DFT results

Calculations on a neutral Au monovacancy (site 4 of 5) in Au12Ag3Cu (space group P4/mmm) (32-atom cell, from the pure elements) with r²SCAN+SOC (remark: doubtful: it includes the strain energy of another functional's geometry) yield a formation energy of 0.71 eV.

Calculations on OsOF3 (space group Cmcm) with rVV10 yield a volume of 12.1 Å3/atom.

Calculations on Pd substituting for Au (site 3 of 3) in NiAu3 (space group I4/mmm) (3.33% Pd) with r2SCAN yield a unit cell dimension a of 4.012 angstrom, a lattice parameter c of 15.65 angstrom, an avg. dopant–NN distance (12 neighbors) of 2.790 angstrom and a lattice volume change on a per-atom basis of -0.360 %.

With EAM (force field), we obtain for the MgTi2Pt2 (100) surface (space group P4/mbm) (11.3 Å film) an E_surf of 1.39 J/m².

With r²SCAN+D3(BJ)-ATM+SOC, we obtain for the (110) surface of La3NPBi (space group P21/m) (7.7 Å film) an electron affinity χ of 2.82 eV.

Calculations on the ScAg8 (100) surface (space group I4/mmm) (8.6 Å film) with TASK yield a work function of 3.80 eV.

With r2SCAN, we obtain for neutral interstitial O in Y7Rh3 (space group P63mc) (40-atom cell, Y-rich) a formation energy of -5.62 eV.

With r²SCAN+rVV10, we obtain for TlCdF2Cl (space group P4mm) a ΔH_f of -1.94 eV atom⁻¹.

With r2SCAN, we obtain for a neutral As monovacancy (site 4 of 7) in In4GaAl2As7 (space group Cm) (42-atom cell) (remark: doubtful) a cell spin magnetic moment of 0.249 μB and a highest spin magnetic moment among all atomic sites of 0.032 μB.

With r2SCAN, we obtain for Co3Cu (space group P3m1) a DOS within ~0.4 eV of E_F of 0.690 states/eV per atom, a spin polarization around the Fermi energy of -61.82 % and a highest spin magnetic moment among all atomic sites of 1.801 μB.

With PBEsol, we obtain for a neutral S monovacancy in Pb6S2Se3Te (space group P-1) (36-atom cell, from the pure elements) a formation energy of 2.18 eV.

Calculations on MnGe (manganese monogermanide) (space group P6/mmm) with r2SCAN yield a volume of 15.2 Å3/atom.

With PBEsol, we obtain for Gd incorporated on the La sublattice in LaPdSi (space group I41md) (25% Gd) a DOS within ~0.4 eV of E_F of 0.711 states/eV per atom, a spin polarization around the Fermi energy of -5.00 %, a cell spin magnetic moment of 7.079 μB and a highest spin magnetic moment among all atomic sites of 7.007 μB.

With PBEsol, we obtain for the Hf4SbAsP2 (11-20) surface (space group P-6m2) (9.3 Å film) a work function of 4.04 eV.

Calculations on LaNi2In (space group P63/mmc) with PET-OMat-S (machine-learned potential) yield a C44 of 25.71 GPa, a ν_H of 0.326, a v_L (polycrystal) of 3.704 km/s, a transverse wave speed c_T in a polycrystalline solid of 1.884 km/s and a Debye temperature derived from elastic moduli of 231.3 K.

Calculations on the (010) surface of SrInSn4 (space group Immm) (14.0 Å film) with PET-OMAD-S (machine-learned potential) yield an E_surf of 0.66 J/m².